With r²SCAN, we obtain for a Ga atom (bonded to 4 O at 1.84 to 1.99 Å) in indium gallium oxide (amorphous, 1 In per 2 Ga) (defect-free, quenched sample 7) (remark: such values missed their lab check; a learned potential made the glass) a ⁷¹Ga QCC (C_Q) of 25.5 MHz and an EFG asymmetry parameter η of 0.08.
Calculations on the vapor-phase conversion of SiH2I2 and SiCl(CH3)3 into SiH2ClI and SiI(CH3)3 by exchange of ligands with ωB97M-V//ωB97X-D3(BJ) (remark: not checked against measurements) yield an activation enthalpy at 298 K relative to the separated reactants on the singlet surface of 161.7 kJ mol⁻¹.
With DD-r²SCAN + one-dimensional multiphonon theory with HSE06 coupling, we obtain for B on Si's site next to C on N's site in β-Si3N4 (P63/m) (on the N site with 3 Si neighbours at a mean 1.73 Å, net spin 0 μB at charge +2 and 1 μB at charge +1) (remark: depends on where the coupling is taken; such values missed their lab check badly, and real capture can be far faster) a direct NMP hole capture cross section, 300 K, charge state +1 of 3.7e-21 cm².
Calculations on a nearest-neighbor W_{Hf}–O_{i} pair in ordered Hf0.5Zr0.5O2 (Pc, monoclinic) (polar orthorhombic phase, Hf and Zr in alternate (001) planes, charge -1, spin 1/2, about C1 symmetry, nucleus: Zr with 7 O at 2.05 to 2.28 Å, 3.48 Å from the atom with the most spin) with DD-PBE0 on HSE06 geometries (remark: hardly checked against measurements for such a metal; the isotropic part lacks core polarization) yield a Zr-91 spin-dipolar hyperfine constant A_dip (A∥ = A_iso + 2A_dip) of -0.94 MHz.
With HSE06 ΔSCF on r²SCAN geometries, we obtain for a nearest-neighbor As_{Ga}–Se_{As} pair in zinc-blende GaAs (charge +1, atom: Ga with 3 As at 2.42 to 2.45 Å and 1 Se at 2.46 Å, 2.5 Å from the defect) (remark: such values missed their lab check, which had only other elements; one k-point can split like atoms by about 0.3 eV) a Ga 2p core-electron binding energy shift (ΔCEBE) relative to the pristine lattice of 0.41 eV.
Calculations on an ordered monolayer of the carboxylic acid C3H6O2 (R-COOH → RCOO* + H*, R = ethyl, H* on a surface anion) on adsorbate-free rutile-type TiO2(110) (5.23 molecules per nm², 2 per cell) with r²SCAN+rVV10 on rev-vdW-DF2 geometries (remark: this kind of calculation missed its lab check; sensitive to the slab's thickness; such changes were mostly too negative; not every molecule is bonded to the surface; protons moved, so the layer isn't quite the equation's product) yield a coating-induced vacuum level shift without band bending of -2.22 eV.
With PBE0-D3(BJ), we obtain for the gas-phase reaction Sc(Me-amd)3 → Sc(CH3NC(CH3)NCH2)(Me-amd)2 + H (Me-amd: N,N'-dimethylacetamidinate) (remark: not checked against measurements) a molar reaction entropy at 298 K, 1 bar of 117 J/(mol K).
With r²SCAN, we obtain for Y solute in Nb2N (P-31m, trigonal) (rich limits set by the pure elements or spontaneous vacancies, ignoring other compounds) (remark: this method missed its lab check) a Nb-rich equilibrium activation enthalpy of diffusion via V_Nb, with its most stable site as the zero of energy of 6.21 eV and a N-rich equilibrium activation enthalpy of diffusion via V_Nb, with its most stable site as the zero of energy of 4.63 eV.
With HSE, we obtain for B on Si's site next to B on Si's site in 3C-SiC (F-43m) (3C polytype, charge -1, spin 1/2, about Cs symmetry, nucleus: B with 4 C at 1.67 to 1.79 Å, part of the defect, 1.67 Å from the atom with the most spin) a ¹¹B quadrupolar coupling constant CQ of -0.54 MHz, an EFG asymmetry parameter η of 0.69, a ∫(ρ↑ − ρ↓) dV over the atom's Voronoi cell of -0.006 electrons, a s contribution to the site's PAW-sphere spin magnetisation of -0.004 electrons and a site-projected net spin of p character (PAW sphere) of -0.011 electrons.
With r²SCAN, we obtain for α-Ga2O3 (R-3c) with Si on 1.56% of the Ga sites (6.5×10²⁰ cm⁻³) (periodic array of neutral dopants, at the undoped r2SCAN lattice) (remark: not checked against measurements) a spin-orbit correction to the Fermi energy measured from the conduction band minimum of the undoped host with rigid bands at the same electron density of 0.000 eV.
Calculations on the reaction Rh(acac)(cod)* → Rh(cyclo[CH2CH2CHCHCH2CHCHCH])(acac)* + H* on Rh(211) precovered with 7.9 NH per nm² (1.78 nm² cell, acac: acetylacetonate, cod: 1,5-cyclooctadiene) with optB88-vdW//rev-vdW-DF2 (remark: the same calculation in rev-vdW-DF2 missed its lab check on clean surfaces' barriers; the surface itself rearranges) yield a forward activation barrier from the adsorbed reactant of 1.40 eV.
Calculations on the aqueous cleavage of the W-O bond of WO2(OH)-OWO2OH (a cluster model of WO3) by oxalic acid (3 further explicit waters, etchant at 1 mol/L, a path on which the metal first binds the new group) with ωB97M-V/SMD//B3LYP-D4 (remark: this method missed its lab check; the metal has fewer neighbors than in many solids, so may react far more easily than its film; the metal may hold too few waters; ωB97M-V's barriers on metals are below measured ones; forms with a further bridge, which can be much lower, were left out) yield a free energy of activation ΔG_act (25 °C, max. rise from reactants or any prior minimum) of 37.0 kJ mol⁻¹ and a lg(k/s⁻¹) per bond from Eyring theory at 25 °C and c(etchant) = 1 mol/L of 6.3.
Calculations on a Zn atom (bonded to 3 O at 1.95 to 2.10 Å and 2 F at 2.07 to 2.17 Å; bonded to the added F; 1.1 Å into the amorphous InGaZn4O7 from the interface) at an O vacancy with added 2 F (charge 0; 1.3 Å into the amorphous InGaZn4O7 from the interface) in a stack of amorphous HfO2 on amorphous InGaZn4O7 with r²SCAN ΔSCF on HSE06 geometries (remark: atoms' shifts narrowly missed their lab check; one small model of the interface) yield a Zn 2p chemical shift relative to the same atom in the absence of the defect of 0.41 eV.
Calculations on Si on Bi's site in rhombohedral Bi2Te3 (R-3m) with HSE (remark: spin-orbit coupling matters here, and is left out; this method missed its lab check) yield a (-1/+1) CTL above the VBM of 0.39 eV and a (-1/+1) CTL below the CBM of 0.47 eV.
With optB88-vdW//rev-vdW-DF2, we obtain for the decomposition of AlH(CH3)2* to AlH(CH3)* + CH3* on PF3-covered Al/Rh-terminated RhAl(110) at 3.0 PF3/nm² (1.01 nm² cell) (remark: the same calculation in rev-vdW-DF2 missed its lab check on clean surfaces' barriers; the layer rearranges into a higher form than its reference, and a lower one may exist; the clean surface's value is doubtful) a change in transition-state energy from the clean surface, with both energies relative to the gas of 0.23 eV.
Calculations on gaseous GaOCl (name: chlorooxogallium) with binary-encounter-Bethe (BEB) theory on G0W0 levels//ωB97X-D3(BJ) (remark: this method missed its lab check) yield a maximum total ionisation cross section by electron impact of 7.88 Å².
With r²SCAN, we obtain for an excess oxygen atom in a-Ru46W28N26 (mean over cells, without zero-point energy) (remark: not checked against measurements; the glass itself settled at a site, which makes this unsure; a most stable site has a host atom moved to another place, and a lower one may have been missed; leaves out a cell with no converged saddle; for H in metallic glasses such barriers are mostly above the measured ones; a learned potential made the glass) a diffusion barrier of 2.11 eV.
Calculations on C at the Ga site near the Si3N4-on-GaN polar-face interfaces (5.7 Å into the GaN from interface 1, the Ga face, (0001), of GaN against Si3N4) with r²SCAN (remark: one site in one model; one charge is only metastable; the same calculation in HSE06 missed its lab check) yield a +1/0 trap level above the GaN valence band edge of 2.52 eV.
Calculations on the reaction O-Co(EtCp)* + H2O → O-Co(OH)* + EtCpH (co-reactant's ligand exchange; following O-H* + Co(EtCp)2 → O-Co(EtCp)* + EtCpH; the grafted Co is bonded to one O and one OH of the surface) on α-cristobalite SiO2(101) with 4.9 single silanols per nm² (1.63 nm² cell) with ωB97M-V//r²SCAN+rVV10 (remark: not checked against measurements; its electronic state is in doubt) yield an adsorption energy before reaction, E(adsorbed) − E(separated) of -0.47 eV.
Calculations on the reaction O-H* + GeH4 → O-GeH3* + H2 (first ligand exchange) on hydroxylated α-Al2O3(0001) (15.3 bridging OH nm⁻²) (1.37 nm² cell) with transition-state theory on RPBE//r²SCAN+rVV10 (remark: r2SCAN+rVV10 missed its lab check on barriers) yield a log10(r/s⁻¹) per free site from the gas at 1 Torr and 100 °C of -31.8, a log10(r/s⁻¹) per free site from the gas at 1 Torr and 200 °C of -24.7, a log10(r/s⁻¹) per free site from the gas at 1 Torr and 300 °C of -20.0 and a log10(r/s⁻¹) per free site from the gas at 1 Torr and 400 °C of -16.7.
With DD-r²SCAN, we obtain for a nearest-neighbor B_{Al}–Hf_{Al} pair in w-AlN (in its lowest form at each charge) (remark: not checked against measurements) a defect relaxation volume in charge state +1 at EF = E_VBM of -2.3 Å3, a relaxation volume (charge state +1, electron reservoir at the CBM) of 4.7 Å3, a gradient of formation energy against tensile biaxial strain, (001) plane, charge +1, p-type limit (EF at VBM) of 91 meV/%, a minimum ∂E_form/∂ε over orientations, uniaxial tension along [100] with lateral relaxation, charge state +1, Fermi level at Ev of 20 meV/% and a max. dE_f/dε over orientations (uniaxial stress ∥ [100], tensile ε > 0, q = +1, EF = E_VBM) of 40 meV/%.
Calculations on the reaction SiH4* + F* → SiH3* + HF* on Ru/Si-terminated CsCl-type RuSi(110) precovered with 12.3 F per nm² (0.97 nm² cell) with RPBE//rev-vdW-DF2 (remark: the layer has a lower arrangement that the search missed; the surface itself rearranges; the layer rearranges into a lower form than its reference; may include a further rebuilding of the surface; it binds differently on the clean surface) yield a change in transition-state energy from the clean surface, with both energies relative to the gas of 2.82 eV.
Calculations on an O atom (bonded to 3 In and 1 Zn at 1.98 to 2.26 Å) in amorphous In-Zn oxide (In:Zn = 1:3) (defect-free, quenched sample 7) with r²SCAN (remark: such values missed their lab check; a learned potential made the glass; the sign means little, as η is near 1) yield a ¹⁷O C_Q of 2.27 MHz and an EFG asymmetry parameter η of 0.92.
Calculations on a nearest-neighbor Ba_{Hf}–Sn_{Hf} pair in monoclinic HfO2 (charge -1, spin 1/2, about C1 symmetry, nucleus: Ba with 8 O at 2.38 to 3.21 Å, part of the defect, 4.43 Å from the atom with the most spin) with HSE yield a CQ(¹³⁷Ba) of -118 MHz, an EFG asymmetry parameter η of 0.67, a ∫(ρ↑ − ρ↓) dV over the atom's Voronoi cell of 0.020 electrons, a s contribution to the site's PAW-sphere spin magnetisation of 0.002 electrons, a site-projected net spin of p character (PAW sphere) of 0.013 electrons and a Nd↑ − Nd↓ in the atom's PAW sphere of 0.007 electrons.
Calculations on gaseous YCp2 (name: bis(cyclopentadienyl)yttrium) with G0W0@ωB97X-D3(BJ)//ωB97X-D3(BJ) (remark: not checked against measurements) yield an EB of occupied level 1 (numbered from the HOMO, degenerate levels grouped) of 4.9 eV, an EB of occupied level 2 (numbered from the HOMO, degenerate levels grouped) of 8.6 eV, an EB of occupied level 3 (numbered from the HOMO, degenerate levels grouped) of 9.0 eV, an EB of occupied level 4 (numbered from the HOMO, degenerate levels grouped) of 12.6 eV, an EB of occupied level 5 (numbered from the HOMO, degenerate levels grouped) of 13.0 eV and an EB of occupied level 6 (numbered from the HOMO, degenerate levels grouped) of 13.4 eV.
With r²SCAN+rVV10//rev-vdW-DF2, we obtain for the reaction Al(Me-amd)(C2H5)* → Al(Me-amd)* + C2H5* on Al/Cu-terminated θ-CuAl2(101) (Me-amd: N,N'-dimethylacetamidinate) (remark: the same calculation in rev-vdW-DF2 missed its lab check) a forward activation barrier from the adsorbed reactant of 0.61 eV.
With LAK on r²SCAN geometries, we obtain for an O atom (bonded to 3 In and 1 Ga; 3.28 Å from the defect) at an O vacancy holding one H (charge +1; as H on metal; the missing O was bonded to 3 In and 1 Zn; nearest metals In at 1.8 Å, Zn at 2.0 Å, In at 2.2 Å, Ga at 3.5 Å and Zn at 3.7 Å) in a-InGaZnO (In:Ga:Zn = 2:1:2) (remark: such values missed their lab check; a learned potential made the glass; includes a lasting rearrangement of the glass; the sign means little, as η is near 1) a ¹⁷O C_Q of -3.62 MHz.
Calculations on the reaction HCOOH* → HCO* + OH* on Ir(111) precovered with 1.9 (MeCp) per nm² (1.61 nm² cell) with rev-vdW-DF2 (remark: this method missed its lab check on clean surfaces' barriers) yield a forward activation barrier from the adsorbed reactant of 0.31 eV and a reverse activation barrier from the separately adsorbed products of 0.32 eV.
With rev-vdW-DF2, we obtain for Si2H6 adsorbed on Si-terminated tetragonal MoSi2(112) precovered with 9.7 CO per nm² (1.24 nm² cell) (remark: the surface itself rearranges; the layer has a lower arrangement that the search missed; may include a further rebuilding of the surface) a d_max(Si-H) within the adsorbate of 1.51 Å and a d_Si–Si of the adsorbed species of 2.35 Å.
With HSE06 on r²SCAN geometries, we obtain for diamond-structure Si (Fd-3m) in which Be replaces 1.56% of the atoms (N_Be = 7.7×10²⁰ cm⁻³) (periodic array of neutral dopants, at the undoped r2SCAN lattice, no spin-orbit coupling) (remark: not checked against measurements) a doping shift ΔEv of the lowest-energy component of the split VB edge of -0.682 eV, a spectral weight of the lowest sublevel of the split valence band edge of 9 %, a dopant-induced energy shift of the second-lowest-lying state split from the valence-band edge of 0.263 eV and a SW of the 2nd-lowest VBM sublevel of 90 %.
With r²SCAN+rVV10//rev-vdW-DF2, we obtain for Al(CH3)Cl2* on Al/Co-terminated CoAl(110) precovered with 13.2 Al*/nm² (0.91 nm² cell) (remark: the same calculation in rev-vdW-DF2 missed its lab check on clean surfaces; a bond is so stretched that an adsorbate may be little more than its pieces; the slab's lower magnetic state isn't used) an adsorption energy, with more negative values meaning stronger binding of -2.23 eV.
With r²SCAN+rVV10, we obtain for the band of the antisymmetric C-H stretch of CH3 bonded to Ga and Mo (one mode per cell) at the reacting site after the step GaMe3 → GaMe2* + Me* on adsorbate-free Mo(110) (1.1 nm² cell) (remark: the product may have lower forms) an avg. bond length (stretching bonds) of 1.093 Å and a Cartesian interatomic force constant along the bond of 30.4 eV/Å².